## hcp Ru (11-23)[1-100] symmetrical tilt grain boundary containing Cl, number of solute atoms per unit GB area = 1.21 nm⁻²
r²SCAN results
remark: this method missed its lab check
segregation energy at the most favorable segregation site, referenced to the lowest-energy bulk Ru site (negative means segregation is favorable): -2.21 eV